Simulation summary

HISS predicts that the titanium gallium carbide Ti$_{6}$Ga$_{2}$C (P4/mmm) has a volume per atom of 14.9 A^3/atom. r2SCAN gives ScAsTe (P4/nmm) a lowest optical phonon frequency at Γ (imaginary shown as negative) of 70.73 1/cm. PBEsol gives Ga$_{2}$AuAg$_{3}$La$_{2}$Mg$_{2}$ (C2) a formation energy per atom of -0.39 eV/atom. PET-OMat-S (machine-learned potential) predicts that KTlI2 (R3m) has a lowest optical phonon frequency at Γ (imaginary shown as negative) of 34.73 1/cm. PET-MAD-S 1.6+D3(BJ) (machine-learned potential) predicts that RbKO2 (C2/c) (+1.5% uniaxial strain along [001]) (remark: without LO-TO splitting) has a highest optical phonon frequency at Γ of 877 1/cm. PBEsol gives LiAgTe (Cmme) (remark: without LO-TO splitting) a highest optical phonon frequency at Γ of 340 1/cm. PBEsol predicts that the copper tin germanide Cu$_{6}$SnGe (P$\bar{6}$m2) has a lowest optical phonon frequency at Γ (imaginary shown as negative) of 90.09 1/cm, a phonon contribution to the basal-plane electrical resistivity at 300 K of 8.744 uOhm cm, a phonon resistivity ρ$_{ph}$ parallel to c at T = 300 K of 7.048 uOhm cm, a dimensionless electron–phonon coupling λ$_{el}$-ph of 0.305 and a mean free path l$_{e}$ of conduction electrons at 300 K of 12.63 nm. r2SCAN predicts that the scandium indium nitride ScInN$_{2}$ (Pmma) has an average electron effective mass of 0.26 m_e.